Simulation summary

1. single palladium atom supported on bare m-ZrO₂(-111): transition-state theory on HSE06//r2SCAN+rVV10 with r2SCAN+rVV10's prefactor (remark: the same calculation in r2SCAN+rVV10 missed its lab check on barriers) per-path rate constant for hopping in the direction with the second-lowest barrier at 25 °C 820000 s⁻¹, per-path rate constant for hopping in the direction with the second-lowest barrier at 100 °C 1.8e+07 s⁻¹, per-path rate constant for hopping in the direction with the second-lowest barrier at 250 °C 6.3e+08 s⁻¹, per-path rate constant for hopping in the direction with the second-lowest barrier at 400 °C 4.5e+09 s⁻¹